DFT results

r2SCAN predicts that Cu₂MgGeSe₄ (I-42m) has a maximum longitudinal piezoelectric coefficient e33* of 0.08 C m⁻², a piezoelectric coefficient d33 maximized over crystal orientation of 1.1 pC/N, a largest piezoelectric shear constant d of 2.0 pC/N, an unsigned hydrostatic piezo coefficient dh of 0.0 pC/N, a maximum longitudinal piezoelectric voltage coefficient g33* of 10.9 mV m/N and a maximum thickness-mode electromechanical coupling coefficient k_t² of 0.1 %.

r2SCAN predicts that BaMgGe (P4/nmm) (remark: without LO-TO splitting) has a highest Γ-point phonon frequency of 261 cm⁻¹.